Computed values

| compound | symmetry | functional | remark | highest zone-center phonon [cm-1] |
|---|---|---|---|---|
| Au2CuSn4 | C2/m | MACE-MPA-0 (machine-learned potential) | without LO-TO splitting | 171 |
| BaGa2O4 | Pnma | SevenNet-0 (machine-learned potential) | without LO-TO splitting | 581 |
| AgBN4Si4 | P-43m | PBEsol | without LO-TO splitting | 1229 |
| FeGa5Lu | P4/mmm | PET-OMat-S (machine-learned potential) | without LO-TO splitting | 271 |
| Co3IrMo4Rh8 | Cm | MACE-MPA-0 (machine-learned potential) | without LO-TO splitting | 238 |
| Rh4Pt | R-3m | PET-OMat-S (machine-learned potential) | without LO-TO splitting | 228 |
| RaCaScPO6 | F-43m | PET-MAD-S 1.6 (machine-learned potential) | without LO-TO splitting | 750 |
| Co4NiRhRu2 | P4/mmm | MACE-MPA-0 (machine-learned potential) | without LO-TO splitting | 226 |
| ordered In0.5Al3.5NSb3 | Pmm2 | PET-OMAD-S (machine-learned potential) | without LO-TO splitting | 614 |
| Al5PRu6 | Immm | PET-OMat-S (machine-learned potential) | without LO-TO splitting | 363 |
| BiKSr | P4/nmm | LDA | without LO-TO splitting | 137 |
| C2H10N2OSe3W | P2_1/c | PET-OMat-S+D3(BJ) (machine-learned potential) | doubtful: it relaxed to a cell whose proportions differ from the given one's by over 8%; without LO-TO splitting | 3096 |
| CrMo4Nb | Cmmm | PBEsol | without LO-TO splitting | 279 |
| LiNbO6Sc2 | R3 | MACE-MPA-0 (machine-learned potential) | without LO-TO splitting | 705 |
| AgCu4Ir2 | R3m | SevenNet-0 (machine-learned potential) | without LO-TO splitting | 238 |
| KN2V | Fd-3m | r2SCAN | without LO-TO splitting | 1093 |